DFT results

formula & functional & remark & DOS within ~0.2 eV of EF [states/eV per atom] \\
\hline
alpha-Bi & PBEsol & doubtful & 0.045 \\